DFT results

r2SCAN gives monoclinic PaCrBa₂S₆ [P2₁/c] a closest Cr–S contact distance of 2.42 angstrom, a closest Pa–S contact distance of 2.61 angstrom and a closest Ba–S contact distance of 3.20 angstrom. r2SCAN gives tetragonal AlCo₆Si [P4/mmm] a bare plasma frequency ω_pl of 5.96 eV, a root-mean-square Fermi velocity of 6.07 ×10⁵ m/s, a resistivity–mean free path product (ρλ) of 10.9 ×10⁻¹⁶ Ω m², a smallest intraband plasma frequency of 5.73 eV, a maximum plasma energy ħω_p of 6.07 eV and a ρ × λ (best axis) of 10.6 ×10⁻¹⁶ Ω m².